Calculated properties

A C atom (in C9H24HfN3; bonded to 3 H and N; one of 3 alike) of the adsorbed product of the step N-H* + Hf(NEtMe)4 → N-Hf(NEtMe)3* + HNEtMe on α-cristobalite SiO$_2$(101) surface with 4.9 NH$_2$ groups per nm² (at a coverage of 0.61/nm²) was studied in PBEsol ΔSCF on r²SCAN+rVV10 geometries (remark: not checked against measurements; one of several forms of this termination; the surface is metastable, as it has a lower form; the product may have lower forms), where its core-level C 1s binding-energy shift (relative to C bonded to 3 H and N in gaseous Hf(NEtMe)4) equals -0.97 eV.